Simulation summary

With GGA-PBE, we obtain for PdSeS (space group No. 29) (remark: doubtful: it includes the strain energy of another functional's geometry) an enthalpy of formation of -0.2 eV per atom. Calculations on Cs2Ni3Se4 (space group No. 69) with SevenNet-0 (machine-learned potential) yield an enthalpy of formation of -0.7 eV per atom.